Simulation summary

According to r2SCAN, Sn2STe (space group Cm) (-3% uniaxial strain along [100]) has an E_strain of 2.050 meV atom⁻¹ and a longitudinal stress in uniaxial tension (+) or compression (−) of -0.752 GPa.
According to PBE+D3(BJ), ordered WS1.5Se0.5 (space group Pmn21) has a total energy with respect to the Pmm2-ordered phase of -2.379 meV atom⁻¹.
According to r2SCAN0, ordered Sn0.5Si0.5O2 (space group I41md) (keeping the GeSiO4 lattice) has a calculated lowest direct bandgap of 7.687 eV.
According to PET-MAD-S 1.6 (machine-learned potential), Ga3As2Sb (space group P3m1) has a ΔEf of -0.35 eV per atom.
According to EAM (force field), Al3Ti (space group Pmm2) has a bulk elastic modulus of 107 GPa. In the lab, Al3Ti (tI8, I4/mmm) shows a bulk modulus of 105.6 GPa (polycrystal, average of single-crystal constants).
According to optB86b-vdW, PtHfS4 (space group P2/m) (-1% isotropic strain within the (100) plane) has an E_strain of 1.982 meV atom⁻¹ and a mean in-plane stress (negative in compression) of -1.500 GPa.
At the PBEsol level, FeLa2LiO6 (space group R-3) shows a magnetic moment per atom of 0.30 μB per atom.
According to r2SCAN, Sn2GeSi5 (space group Cmm2) (remark: doubtful) has a me* of 0.13 m_0.